Relaxed structures from a DFT study of Au on Al's site in ScAl7N8 (Cm)

They can include metastable forms and reference structures, such as a clean host or a free molecule. Learned potentials proposed many of the starting structures, and made any amorphous part.

A periodic cell (Al55AuN64Sc8, charge -2), relaxed in r2SCAN:
128
Lattice="-10.0372 -6.3218 -0.0035 10.0372 -6.3218 0.0035 0.0141 -6.3218 10.9645" pbc="T T T"
N -2.935 -9.477 0.009
Al 0.027 -9.499 0.027
N -2.516 -6.322 0.037
Sc -0.153 -6.322 0.002
N 2.004 -6.321 0.004
Al 5.022 -6.322 0.033
N 6.985 -6.322 0.018
N -2.935 -3.166 0.009
Al 0.027 -3.145 0.027
Al -2.49 -11.046 0.945
Al 2.528 -7.893 0.928
Al 7.547 -7.919 0.948
Al 2.528 -4.75 0.929
Al 2.511 -11.078 0.953
N -0.607 -10.981 0.997
N -0.521 -8.051 1.031
Al -7.527 -7.888 0.95
Al -2.408 -7.933 0.966
N 4.422 -7.818 0.975
N 4.422 -4.826 0.975
Al -2.407 -4.71 0.965
N -0.521 -4.593 1.031
N -0.607 -1.662 0.997
N -5.732 -7.987 1.139
N -5.731 -4.658 1.138
Al 5.024 -7.9 2.74
Al 5.024 -4.744 2.74
N -3.096 -11.072 2.758
N 1.887 -11.056 2.781
Al -0.001 -11.049 2.759
N -8.151 -7.91 2.778
Al -4.992 -7.882 2.766
N -3.073 -7.886 2.766
Al 0.059 -7.933 2.766
N 1.96 -7.924 2.771
N 6.941 -7.893 2.762
Al -4.991 -4.762 2.765
N -3.073 -4.758 2.765
Al 0.059 -4.71 2.766
N 1.96 -4.72 2.772
Al -0.001 -1.594 2.759
Al 2.496 -12.644 3.641
Al -2.523 -9.479 3.646
N -0.643 -9.484 3.56
Al 7.514 -9.486 3.649
N -5.654 -6.322 3.576
Al 2.523 -6.322 3.644
N 4.402 -6.322 3.55
N -0.643 -3.16 3.56
Al -2.474 -12.643 3.659
N -0.562 -12.643 3.67
Al -7.449 -9.465 3.654
N -5.536 -9.482 3.693
Al 2.589 -9.501 3.657
N 4.501 -9.484 3.696
Al -2.43 -6.322 3.655
N -0.507 -6.322 3.668
N -2.97 -12.643 5.485
Al 0.023 -12.644 5.505
N 1.973 -12.644 5.503
Sc 5.018 -12.644 5.493
N -7.977 -9.476 5.478
Al -4.984 -9.468 5.506
N -3.032 -9.476 5.502
Sc -0.006 -9.479 5.482
N 2.06 -9.489 5.481
Al 5.053 -9.497 5.508
N 7.006 -9.489 5.505
Sc 10.032 -9.486 5.485
N -2.947 -6.322 5.481
Al 0.038 -6.322 5.517
N 1.994 -6.322 5.504
Sc 4.989 -6.322 5.506
Al -2.472 -14.21 6.425
Al 2.551 -14.236 6.428
Al -2.473 -11.077 6.426
Al 2.552 -11.051 6.427
Al 7.564 -11.078 6.435
Al -7.478 -11.039 6.432
N -5.604 -10.93 6.433
N 4.434 -8.035 6.434
Al -2.473 -7.887 6.431
Al 2.559 -7.927 6.435
N -0.589 -14.136 6.455
N -0.589 -11.151 6.455
N 4.433 -10.979 6.476
N -5.604 -7.986 6.473
N -0.596 -7.806 6.468
N -0.595 -4.838 6.467
N -3.073 -14.24 8.226
Al 0.041 -14.21 8.215
N 1.941 -14.217 8.23
N -8.143 -11.062 8.221
Al 0.041 -11.077 8.215
N 1.941 -11.072 8.23
Al -4.997 -11.043 8.205
N -3.072 -11.048 8.227
Al 5.029 -11.041 8.244
N 6.944 -11.046 8.245
Al -5.009 -7.925 8.241
N -3.093 -7.919 8.241
Al 0.01 -7.889 8.228
N 1.894 -7.905 8.224
Al 5.04 -7.923 8.207
Al 0.01 -4.755 8.228
N -5.682 -12.644 8.777
N -0.577 -12.644 8.961
N -5.664 -9.488 9.009
N 4.373 -9.478 9.011
N -0.651 -6.322 9.016
Al -2.446 -15.793 9.147
N -0.534 -15.801 9.139
Al 2.499 -15.815 9.121
Al -7.486 -12.645 9.11
Al -2.475 -12.644 9.122
N 4.477 -12.643 9.148
Al 7.507 -12.644 9.127
Al -2.445 -9.495 9.147
N -0.534 -9.487 9.139
Al 2.5 -9.473 9.121
Al 2.546 -12.644 9.156
Au -4.773 -12.646 10.832
N -8.01 -12.644 10.948
N 1.961 -15.81 10.961
Sc -5.016 -15.736 10.959
Sc 10.012 -12.644 10.96
Sc -5.016 -9.552 10.959
N 1.962 -9.478 10.961

A periodic cell (Al55AuN64Sc8, charge -4), relaxed in r2SCAN:
128
Lattice="-10.0372 -6.3218 -0.0035 10.0372 -6.3218 0.0035 0.0141 -6.3218 10.9645" pbc="T T T"
N -2.936 -9.472 0.004
Al 0.038 -9.503 0.022
N 1.958 -9.483 0.001
N 2.016 -6.321 0.006
Al 5.017 -6.321 0.034
N 6.983 -6.322 0.013
N -2.935 -3.172 0.004
N 1.958 -3.16 0.001
Al 0.038 -3.141 0.021
N -2.446 -6.322 0.09
Al 2.525 -11.085 0.94
Al -2.493 -11.044 0.938
Al -7.512 -7.88 0.937
Al 2.546 -7.89 0.93
Al 7.544 -7.921 0.941
Al 2.546 -4.752 0.93
N -0.606 -10.986 0.989
N -0.496 -8.068 1.035
Al -2.385 -7.929 0.963
N 4.443 -7.83 0.976
N 4.443 -4.812 0.976
Al -2.385 -4.715 0.963
N -0.496 -4.575 1.035
N -0.606 -1.657 0.988
N -5.716 -7.942 1.102
N -5.716 -4.7 1.102
Al -4.98 -7.869 2.725
Al -4.979 -4.774 2.725
Al -5.004 -11.07 2.755
N -3.082 -11.065 2.756
Al 0.006 -11.052 2.751
N 1.896 -11.056 2.773
N -8.142 -7.908 2.77
N -3.057 -7.88 2.758
Al 0.091 -7.932 2.762
N 1.988 -7.922 2.776
Al 5.033 -7.894 2.759
N 6.955 -7.901 2.76
N -3.056 -4.763 2.757
Al 0.091 -4.712 2.762
N 1.988 -4.721 2.776
Al 0.006 -1.591 2.751
N -5.648 -6.322 3.548
Al 2.505 -12.643 3.633
Al -2.491 -9.47 3.632
N -0.612 -9.481 3.555
Al 7.547 -9.496 3.635
N -5.52 -9.444 3.649
Al -2.4 -6.322 3.646
N 4.437 -6.321 3.598
N -0.612 -3.162 3.555
Al -2.498 -12.644 3.676
N -0.569 -12.643 3.662
Al -7.432 -9.463 3.668
Al 2.606 -9.502 3.671
N 4.518 -9.52 3.652
N -0.481 -6.322 3.667
Al 2.564 -6.322 3.664
Al 5.107 -9.581 5.448
Al -4.931 -9.384 5.445
N -2.991 -12.643 5.491
Al 0.018 -12.644 5.497
N 1.965 -12.644 5.487
N -7.96 -9.489 5.489
Sc 0.022 -9.466 5.489
N 2.078 -9.476 5.492
N 7.051 -9.527 5.474
N -2.987 -9.439 5.471
Sc -4.987 -6.322 5.453
N -2.918 -6.322 5.469
Al 0.09 -6.322 5.524
N 2.027 -6.322 5.503
Sc 0.022 -3.177 5.489
Sc -5.123 -12.643 5.68
Al -2.491 -14.217 6.409
Al 2.556 -14.237 6.419
N -0.592 -14.142 6.436
Al -2.491 -11.069 6.409
N -0.592 -11.145 6.436
Al 7.592 -11.088 6.428
Al 2.557 -11.05 6.418
N -5.525 -10.762 6.367
N 4.513 -8.203 6.37
Al -2.446 -7.877 6.425
Al -7.367 -11.076 6.505
N 4.439 -11.032 6.456
N -5.598 -7.933 6.453
Al 2.67 -7.889 6.509
N -0.579 -7.794 6.471
N -0.579 -4.849 6.471
N -6.012 -12.644 7.844
N -3.069 -14.26 8.197
Al -5.019 -14.194 8.211
Al 0.011 -14.195 8.208
N 1.924 -14.202 8.222
Al -5.019 -11.094 8.211
Al 0.011 -11.092 8.208
N 1.924 -11.085 8.221
N -3.069 -11.027 8.197
Al 5.026 -11.043 8.224
N 6.945 -11.049 8.233
Al -5.012 -7.922 8.221
N -3.092 -7.916 8.23
Al 0.007 -7.895 8.235
Al 0.007 -4.749 8.235
N -8.175 -11.025 8.251
N 1.862 -7.941 8.254
Al -7.413 -12.644 9.047
N -0.631 -12.643 8.955
N -5.685 -9.468 8.984
N 4.352 -9.498 8.987
N -0.667 -6.322 9.011
Al -2.455 -15.782 9.133
N -0.546 -15.794 9.141
Al 2.488 -15.798 9.116
N 4.48 -12.643 9.144
Al 7.499 -12.644 9.121
Al -2.455 -9.505 9.132
N -0.547 -9.493 9.141
Al 2.488 -9.489 9.116
Al -2.615 -12.643 9.176
Al 2.545 -12.643 9.154
Au -4.996 -12.643 10.486
Sc -5.02 -15.695 10.923
N -8.011 -12.643 10.931
Sc 10.025 -12.644 10.942
Sc -5.02 -9.59 10.923
Sc -0.177 -12.644 10.953

A periodic cell (Al55AuN64Sc8, charge -1, atomic moments summing to 0.7 μB), relaxed in r2SCAN:
128
Lattice="-10.0372 -6.3218 -0.0035 10.0372 -6.3218 0.0035 0.0141 -6.3218 10.9645" pbc="T T T"
N -2.951 -9.47 0.01
Al 0.043 -9.498 0.026
N 1.976 -9.493 0.007
Sc -5.034 -9.418 0.002
N -2.539 -6.321 0.017
N 2.022 -6.322 0.007
Al 5.037 -6.322 0.032
N 6.996 -6.322 0.021
Sc -5.034 -3.225 0.003
N -2.95 -3.174 0.011
N 1.976 -3.151 0.006
Al 0.042 -3.145 0.026
Al -2.482 -11.043 0.945
Al 2.531 -7.89 0.937
Al 7.555 -7.922 0.949
Al 2.531 -4.753 0.937
Al 2.483 -11.093 0.96
N -0.598 -10.974 0.994
N -0.512 -8.044 1.024
Al -7.556 -7.873 0.955
Al -2.391 -7.932 0.965
N 4.429 -7.825 0.974
N 4.43 -4.818 0.973
Al -2.391 -4.711 0.966
N -0.512 -4.599 1.024
N -0.597 -1.668 0.994
N -5.727 -7.904 1.139
N -5.725 -4.739 1.141
Al 5.037 -7.894 2.742
Al 5.037 -4.75 2.741
N -3.089 -11.072 2.757
N 1.897 -11.056 2.783
Al 0.003 -11.048 2.759
N -8.14 -7.908 2.779
Al -4.974 -7.871 2.796
N -3.065 -7.884 2.762
Al 0.064 -7.93 2.767
N 1.966 -7.922 2.772
N 6.948 -7.893 2.761
Al -4.973 -4.772 2.796
N -3.065 -4.76 2.762
Al 0.064 -4.713 2.767
N 1.966 -4.722 2.772
Al 0.003 -1.595 2.76
N 4.404 -6.322 3.543
Al -2.511 -9.481 3.645
N -0.632 -9.481 3.558
Al 7.527 -9.484 3.649
N -5.646 -6.322 3.595
Al 2.523 -6.322 3.65
N -0.632 -3.162 3.558
Al -2.458 -12.643 3.658
N -0.548 -12.643 3.67
Al 2.501 -12.643 3.654
Al -7.45 -9.467 3.657
N -5.533 -9.479 3.676
Al 2.588 -9.498 3.66
N 4.504 -9.486 3.68
Al -2.421 -6.322 3.662
N -0.503 -6.322 3.668
N -2.961 -12.644 5.482
Al 0.03 -12.644 5.509
N 1.981 -12.644 5.509
Sc 5.028 -12.644 5.515
N -7.968 -9.476 5.476
Al -4.976 -9.465 5.504
N -3.026 -9.475 5.499
Sc 0.001 -9.482 5.483
N 2.069 -9.489 5.48
Al 5.062 -9.501 5.507
N 7.012 -9.491 5.502
Sc 10.039 -9.484 5.487
N -2.941 -6.322 5.485
Al 0.044 -6.322 5.519
N 1.999 -6.322 5.507
Sc 5 -6.322 5.497
Al -2.463 -14.211 6.421
Al 2.56 -14.238 6.43
Al -2.463 -11.076 6.421
Al 7.575 -11.078 6.437
Al -7.474 -11.038 6.426
Al 2.559 -11.049 6.429
N -5.597 -10.934 6.428
N 4.441 -8.032 6.431
Al -2.462 -7.888 6.434
Al 2.564 -7.927 6.43
N -0.58 -14.136 6.46
N -0.581 -11.152 6.459
N 4.44 -10.974 6.483
N -5.597 -7.991 6.48
N -0.584 -7.809 6.47
N -0.584 -4.835 6.469
N -3.065 -14.236 8.229
Al 0.058 -14.217 8.214
N 1.958 -14.219 8.236
N -8.125 -11.064 8.22
N -3.065 -11.053 8.229
Al 0.058 -11.071 8.214
N 1.958 -11.069 8.235
Al -4.984 -11.04 8.189
Al 5.042 -11.042 8.247
N 6.954 -11.045 8.247
Al -4.995 -7.925 8.244
N -3.083 -7.921 8.244
Al 0.021 -7.888 8.23
N 1.911 -7.902 8.223
Al 5.054 -7.928 8.192
Al 0.021 -4.756 8.23
N -5.646 -12.646 8.816
N -0.554 -12.644 8.959
N -5.645 -9.493 9.024
N 4.392 -9.475 9.026
N -0.643 -6.322 9.015
Al -2.438 -15.794 9.146
N -0.523 -15.801 9.145
Al 2.512 -15.818 9.12
Al -7.476 -12.645 9.106
Al -2.438 -12.644 9.101
Al 7.515 -12.644 9.126
Al -2.438 -9.494 9.147
N -0.523 -9.487 9.145
Al 2.511 -9.47 9.119
Al 2.559 -12.644 9.156
N 4.488 -12.644 9.153
N -8.014 -12.644 10.941
Au -4.823 -12.644 10.911
Sc -0.111 -12.643 10.959
Sc 10.001 -12.643 10.958

A periodic cell (Al55AuN64Sc8, charge +1, atomic moments summing to 0.7 μB), relaxed in r2SCAN:
128
Lattice="-10.0372 -6.3218 -0.0035 10.0372 -6.3218 0.0035 0.0141 -6.3218 10.9645" pbc="T T T"
N -2.935 -9.491 0.004
Al 0.009 -9.477 0.023
N 1.967 -9.481 0.019
N 2.081 -6.322 0.003
Al 5.052 -6.322 0.029
N 6.993 -6.321 0.018
N -2.934 -3.152 0.005
Al 0.009 -3.165 0.023
N 1.967 -3.163 0.019
Al -2.448 -11.07 0.936
Al 2.565 -7.886 0.947
Al 7.59 -7.894 0.94
Al 2.565 -4.758 0.947
N -0.545 -11.012 0.964
Al 2.544 -10.995 1.02
Al -7.495 -7.969 1.014
N -0.608 -7.981 0.983
Al -2.492 -7.93 0.963
N 4.446 -7.82 0.979
N 4.446 -4.822 0.978
Al -2.491 -4.712 0.964
N -0.607 -4.661 0.983
N -0.543 -1.629 0.963
N -5.652 -7.965 1.194
N -5.65 -4.679 1.198
Al -4.979 -11.077 2.741
N -3.067 -11.075 2.746
Al 0.032 -7.918 2.746
Al 5.059 -7.888 2.746
Al 0.032 -4.725 2.746
Al 0.014 -11.056 2.758
N 1.912 -11.058 2.785
Al -10.022 -7.909 2.754
N -8.124 -7.907 2.781
N -3.063 -7.88 2.778
N 1.943 -7.921 2.752
N 6.971 -7.89 2.75
N -3.062 -4.763 2.779
N 1.943 -4.723 2.752
Al 5.089 -11.079 2.873
Al -4.949 -7.885 2.867
N -0.625 -9.484 3.531
N 4.4 -6.321 3.531
N -0.624 -3.16 3.53
Al -2.499 -9.487 3.641
Al 7.539 -9.478 3.645
N -5.64 -6.322 3.608
Al 2.516 -6.322 3.634
Al -2.446 -12.643 3.66
N -0.534 -12.643 3.673
Al 2.509 -12.644 3.672
Al -7.459 -9.484 3.668
N -5.538 -9.496 3.686
Al 2.578 -9.482 3.672
N 4.499 -9.469 3.69
Al -2.413 -6.322 3.678
N -0.503 -6.322 3.667
N -2.962 -12.644 5.48
Al 0.039 -12.644 5.516
N 1.987 -12.644 5.516
Sc 5.024 -12.644 5.539
N -7.987 -9.471 5.478
Al -4.968 -9.469 5.506
N -3.015 -9.476 5.495
Sc -0.017 -9.484 5.476
N 2.049 -9.495 5.48
Al 5.069 -9.497 5.509
N 7.022 -9.489 5.499
Sc 10.021 -9.481 5.48
N -2.943 -6.322 5.491
Al 0.049 -6.322 5.515
N 2.002 -6.322 5.495
Sc 4.999 -6.322 5.479
Al -2.457 -14.21 6.414
Al 2.55 -14.239 6.438
Al -2.457 -11.078 6.414
Al 7.582 -11.081 6.437
Al -7.486 -11.031 6.402
Al 2.55 -11.048 6.437
N -5.609 -10.939 6.42
N 4.429 -8.027 6.421
Al -2.456 -7.885 6.433
Al 2.552 -7.935 6.405
N -0.578 -14.129 6.473
N -0.579 -11.158 6.473
N 4.437 -10.963 6.49
N -5.601 -8.003 6.487
N -0.577 -7.804 6.475
N -0.576 -4.839 6.475
Al -4.959 -10.985 8.146
Al 5.079 -7.985 8.147
N -3.067 -14.256 8.222
Al 0.03 -14.203 8.233
N 1.938 -14.207 8.25
Al -10.011 -11.073 8.225
N -8.109 -11.061 8.219
Al 0.03 -11.084 8.232
N 1.937 -11.082 8.249
Al 5.059 -11.051 8.244
N -3.068 -11.032 8.223
Al -4.978 -7.917 8.241
N -3.064 -7.912 8.247
Al 0.026 -7.893 8.228
N 1.927 -7.906 8.222
N 6.973 -11.054 8.25
N -5.567 -12.648 8.758
Al -7.441 -12.645 8.98
N -0.644 -12.644 9.042
N -5.643 -9.488 9.027
N 4.394 -9.48 9.028
Al -2.424 -15.808 9.138
N -0.514 -15.803 9.144
Al 2.51 -15.801 9.124
Al -2.528 -12.644 9.078
Al 2.593 -12.644 9.14
N 4.506 -12.644 9.149
Al 7.547 -12.644 9.145
Al -2.424 -9.48 9.138
N -0.514 -9.485 9.144
Al 2.509 -9.488 9.122
N -0.59 -6.322 9.069
Au -5.249 -12.636 10.842
Sc -9.872 -12.642 10.941
N -7.638 -12.643 10.925
N -3.066 -12.642 10.947
Sc -4.986 -15.793 10.954
Sc 0.035 -12.643 10.959
Sc -4.985 -9.494 10.957

A periodic cell (Al55AuN64Sc8, charge +3, atomic moments summing to 0.8 μB), relaxed in r2SCAN:
128
Lattice="-10.0372 -6.3218 -0.0035 10.0372 -6.3218 0.0035 0.0141 -6.3218 10.9645" pbc="T T T"
Sc -5.009 -9.469 0.008
N -2.952 -9.487 0.006
Al 0.014 -9.471 0.019
N 1.987 -9.479 0.021
N 2.102 -6.322 0.003
Al 5.073 -6.322 0.019
N 7.014 -6.322 0.016
Sc -5.008 -3.176 0.01
N -2.951 -3.156 0.006
Al 0.013 -3.171 0.018
N 1.987 -3.166 0.02
Al -2.443 -11.066 0.937
Al 2.572 -7.881 0.948
Al 7.595 -7.898 0.941
Al 2.572 -4.764 0.948
N -0.537 -10.997 0.967
Al 2.474 -11.007 1.014
Al -7.566 -7.959 1.009
N -0.602 -7.976 0.978
Al -2.475 -7.94 0.965
N 4.461 -7.824 0.975
N 4.461 -4.82 0.974
Al -2.475 -4.703 0.966
N -0.602 -4.667 0.977
N -0.536 -1.644 0.966
N -5.679 -7.85 1.188
N -5.678 -4.795 1.192
Al -4.956 -11.081 2.735
N -3.055 -11.075 2.747
Al 0.038 -7.916 2.746
N 1.949 -7.921 2.746
Al 5.082 -7.885 2.74
Al 0.038 -4.728 2.746
N 1.949 -4.724 2.746
Al 0.009 -11.05 2.763
N 1.915 -11.056 2.787
Al -10.028 -7.914 2.759
N -8.122 -7.91 2.783
N -3.054 -7.882 2.772
N 6.983 -7.89 2.751
N -3.053 -4.762 2.773
Al 5.124 -11.076 2.892
Al -4.914 -7.887 2.886
N -0.616 -9.478 3.533
N 4.401 -6.322 3.51
N -0.615 -3.165 3.532
Al -2.485 -9.491 3.645
Al 7.553 -9.474 3.65
N -5.648 -6.321 3.574
Al 2.509 -6.322 3.629
Al -2.434 -12.644 3.66
N -0.519 -12.643 3.675
Al 2.487 -12.643 3.672
Al -7.465 -9.49 3.666
N -5.536 -9.493 3.664
Al 2.574 -9.476 3.669
N 4.502 -9.472 3.667
Al -2.396 -6.322 3.681
N -0.495 -6.322 3.664
N -2.958 -12.644 5.478
Al 0.05 -12.644 5.521
N 2.006 -12.644 5.516
Sc 5.016 -12.644 5.538
N -7.97 -9.473 5.475
Al -4.956 -9.469 5.512
N -3.016 -9.48 5.493
Sc -0.004 -9.484 5.478
N 2.068 -9.493 5.478
Al 5.08 -9.495 5.514
N 7.022 -9.486 5.496
Sc 10.033 -9.481 5.481
N -2.954 -6.322 5.484
Al 0.055 -6.322 5.511
N 2.011 -6.322 5.491
Sc 5.008 -6.322 5.462
Al -2.446 -14.209 6.409
Al 2.557 -14.242 6.44
Al -2.445 -11.078 6.409
Al 7.585 -11.081 6.432
Al -7.488 -11.035 6.398
N -5.604 -10.953 6.432
Al 2.557 -11.046 6.44
N 4.434 -8.012 6.434
Al -2.452 -7.885 6.429
Al 2.55 -7.931 6.401
N -0.569 -14.128 6.475
N -0.569 -11.159 6.474
N 4.448 -10.96 6.492
N -5.59 -8.006 6.489
N -0.572 -7.804 6.468
N -0.572 -4.839 6.468
Al -4.936 -10.964 8.148
Al 5.101 -8.003 8.15
N -3.063 -14.253 8.222
Al 0.037 -14.206 8.233
Al -10.013 -11.068 8.218
N -8.101 -11.055 8.216
Al 0.037 -11.082 8.232
Al 5.076 -11.054 8.246
N 6.982 -11.051 8.247
N -3.062 -11.035 8.223
Al -4.962 -7.912 8.244
N -3.055 -7.915 8.244
Al 0.024 -7.897 8.221
N 1.936 -7.911 8.219
N 1.947 -14.206 8.251
N 1.947 -11.082 8.25
N -5.57 -12.647 8.837
Al -7.488 -12.644 8.979
N -0.642 -12.644 9.046
N -5.626 -9.488 9.049
Al -2.42 -15.81 9.138
N -0.509 -15.801 9.148
Al 2.516 -15.794 9.12
Al -2.516 -12.645 9.065
Al 2.606 -12.644 9.136
N 4.518 -12.644 9.149
Al 7.553 -12.644 9.133
Al -2.42 -9.478 9.138
N -0.509 -9.486 9.147
Al 2.515 -9.494 9.119
N 4.41 -9.479 9.05
N -0.585 -6.322 9.05
Sc -9.929 -12.642 10.933
N -7.69 -12.644 10.918
Au -5.297 -12.642 10.865
N -3.092 -12.643 10.948
Sc 0.058 -12.644 10.955

A periodic cell (Al27AuN32Sc4, charge -4), relaxed in r2SCAN with forces of up to 0.11 eV/Å left:
64
Lattice="-5.0116 6.3218 5.4805 5.0116 6.3218 -5.4805 -5.0257 6.3218 -5.484" pbc="T T T"
Al 0.019 11.018 -8.152
N -0.666 9.448 -7.403
Al -2.547 9.47 -7.366
Al -2.476 12.62 -7.329
N -0.589 12.62 -7.326
Al -2.564 15.804 -7.336
N -3.18 9.491 -5.595
N 2.075 9.489 -5.516
N -2.941 12.598 -5.493
N -3.019 15.778 -5.463
Sc -0.041 9.333 -5.43
Al -4.927 15.8 -5.392
Au 0.051 6.717 -5.264
Al 2.441 7.832 -4.612
Al -2.372 10.921 -4.562
N -5.629 10.956 -4.587
N -0.503 11.22 -4.61
Al -2.435 14.192 -4.579
Al -2.644 7.93 -4.528
N -5.631 8.009 -4.52
N -5.574 14.303 -4.507
N -5.513 17.23 -4.403
N -1.268 8.887 -3.815
Al 0.006 7.91 -2.872
N 1.925 4.741 -2.783
Al 0.005 4.766 -2.783
Al -5.1 7.903 -2.759
Al -5.003 11.024 -2.822
N -3.082 11.022 -2.786
Al 0.046 11.044 -2.814
N -3.068 14.207 -2.759
N -3.103 4.705 -2.701
N -3.264 7.813 -2.668
N 1.951 7.878 -2.716
Al -5 14.188 -2.717
Al -2.257 9.387 -2.08
N -5.65 12.583 -2.111
N -0.559 12.655 -2.108
N -0.651 6.349 -1.976
N -5.702 9.494 -1.994
N -0.557 3.138 -1.873
Al -2.536 6.308 -1.859
Al -7.478 12.633 -1.858
Al -2.442 12.588 -1.918
Al -2.454 3.134 -1.848
N -0.372 9.583 -1.661
N -2.874 9.458 -0.08
Sc -4.956 9.569 -0.095
N -2.428 12.534 -0.074
Sc -0.202 12.597 -0.064
Al -0.042 3.137 -0.036
N -3.01 6.325 -0.008
Sc 0.016 6.319 -0.031
Al -4.959 6.361 -0.038
N -8.05 12.655 -0.023
Al -2.476 4.715 0.909
N -5.567 7.862 0.885
Al -2.427 7.922 0.89
Al -2.358 10.98 0.896
Al -7.527 11.079 0.928
N -5.712 10.982 1.049
N -3.078 4.736 2.706
Al -4.97 7.907 2.65
N -3.079 7.901 2.689

A periodic cell (Al55AuN64Sc8, charge -1, atomic moments summing to 0.7 μB), relaxed in r2SCAN:
128
Lattice="-10.0372 -6.3218 -0.0035 10.0372 -6.3218 0.0035 0.0141 -6.3218 10.9645" pbc="T T T"
N -2.947 -9.47 0.009
Al 0.043 -9.497 0.024
N 1.974 -9.491 0.005
Sc -5.033 -9.417 0.003
N -2.528 -6.322 -0.002
N 2.026 -6.321 0.007
Al 5.038 -6.322 0.031
N 6.997 -6.322 0.02
Sc -5.033 -3.227 0.004
N -2.947 -3.174 0.009
N 1.974 -3.152 0.005
Al 0.043 -3.146 0.024
Au -4.734 -6.32 0.078
Al -2.481 -11.044 0.944
Al 2.533 -7.891 0.936
Al 7.556 -7.921 0.948
Al 2.533 -4.752 0.936
Al 2.471 -11.092 0.959
N -0.596 -10.974 0.994
N -0.51 -8.041 1.022
Al -7.567 -7.872 0.955
Al -2.385 -7.938 0.966
N 4.431 -7.825 0.973
N 4.431 -4.818 0.973
Al -2.385 -4.706 0.966
N -0.509 -4.601 1.022
N -0.596 -1.669 0.994
N -5.742 -7.905 1.136
N -5.743 -4.736 1.138
Al -4.998 -11.071 2.738
Al 5.039 -7.894 2.742
N -3.087 -11.073 2.756
N 1.894 -11.055 2.785
Al 0.002 -11.048 2.76
N -8.143 -7.909 2.782
Al -4.977 -7.871 2.791
N -3.065 -7.885 2.759
Al 0.066 -7.929 2.767
N 1.967 -7.921 2.771
N 6.95 -7.893 2.76
Al -4.977 -4.771 2.792
N -3.065 -4.758 2.759
Al 0.066 -4.715 2.767
N 1.967 -4.723 2.772
Al 0.002 -1.595 2.76
N 4.406 -6.321 3.542
Al -2.51 -9.481 3.645
N -0.632 -9.479 3.557
Al 7.527 -9.484 3.649
N -5.647 -6.321 3.593
N -0.632 -3.164 3.557
Al -2.458 -12.644 3.658
N -0.548 -12.643 3.67
Al 2.5 -12.643 3.653
Al -7.448 -9.468 3.657
N -5.532 -9.479 3.676
Al 2.589 -9.497 3.66
N 4.505 -9.485 3.68
Al -2.421 -6.321 3.661
N -0.502 -6.322 3.668
Al 2.525 -6.322 3.65
N -2.959 -12.643 5.482
Al 0.031 -12.643 5.509
N 1.983 -12.644 5.509
Sc 5.029 -12.643 5.513
N -7.965 -9.477 5.477
Al -4.975 -9.467 5.506
N -3.025 -9.474 5.498
Sc 0.004 -9.48 5.482
N 2.072 -9.488 5.481
Al 5.063 -9.498 5.509
N 7.013 -9.49 5.501
N -2.939 -6.322 5.484
Al 0.046 -6.322 5.519
N 2.001 -6.322 5.507
Sc 5.001 -6.322 5.497
Sc 0.004 -3.163 5.482
Al -2.462 -14.212 6.42
Al 2.562 -14.239 6.429
Al -2.463 -11.074 6.42
Al 7.577 -11.078 6.436
Al -7.471 -11.04 6.429
Al 2.562 -11.048 6.429
N -5.594 -10.936 6.433
N 4.444 -8.029 6.436
Al -2.46 -7.887 6.433
Al 2.567 -7.926 6.433
N -0.579 -14.136 6.458
N -0.579 -11.15 6.458
N 4.442 -10.973 6.482
N -5.595 -7.991 6.479
N -0.582 -7.808 6.469
N -0.582 -4.835 6.469
N -3.062 -14.235 8.228
Al 0.062 -14.218 8.211
N 1.962 -14.22 8.235
N -8.122 -11.066 8.223
Al -4.986 -11.052 8.2
N -3.062 -11.052 8.228
Al 0.062 -11.069 8.211
N 1.962 -11.068 8.235
Al 5.044 -11.04 8.246
N 6.955 -11.045 8.245
Al -4.993 -7.926 8.243
N -3.081 -7.921 8.242
Al 0.025 -7.886 8.23
N 1.916 -7.9 8.226
Al 5.052 -7.915 8.203
Al 0.025 -4.757 8.23
N -5.631 -12.645 8.858
N -0.546 -12.644 8.955
N -5.64 -9.493 9.026
N 4.396 -9.473 9.029
N -0.643 -6.322 9.013
Al -2.437 -15.794 9.143
N -0.521 -15.8 9.143
Al 2.516 -15.819 9.12
Al -7.459 -12.644 9.114
Al -2.428 -12.644 9.082
Al 7.516 -12.644 9.124
Al -2.436 -9.494 9.144
N -0.521 -9.486 9.143
Al 2.515 -9.469 9.119
Al 2.563 -12.643 9.154
N 4.49 -12.644 9.152
N -8.016 -12.643 10.943
Sc -0.102 -12.643 10.955
Sc 10 -12.644 10.955
